Calculated properties

We ran PBEsol ΔSCF on r²SCAN+rVV10 geometries on a Cl atom (in ClH2Si; bonded to Si; accepting an H bond from O) of the adsorbed product of the step O-SiMe3* + SiH2Cl2 → O-SiH2Cl* + SiMe3Cl (earlier: SiMe3(NMe2) binds at O-H and loses NMe2 as HNMe2) on (101) surface of α-cristobalite SiO2 with a single-silanol density of 4.9 nm⁻² (adsorption density 0.61 nm⁻²) (remark: not checked against measurements; the product may have lower forms) and found that its Cl 2p3/2 binding energy shift relative to Cl bonded to Si in gas-phase SiH2Cl2 is -0.53 eV.

We ran HSE06 ΔSCF on r²SCAN+rVV10 geometries on a Cl atom (in C3H7Cl2Si; bonded to Si; accepting an H bond from O; one of 2 alike) of the adsorbed product of the step O-H* + Si(nPr)Cl3 → O-Si(nPr)Cl2* + HCl on hydroxylated α-Al2O3(0001) surface with 15.3 bridging OH groups per nm² (adsorption density 0.73 nm⁻²) (remark: not checked against measurements; the product may have lower forms) and found that its core-level Cl 2p3/2 binding-energy shift (relative to Cl bonded to Si in gaseous Si(nPr)Cl3) is -2.24 eV.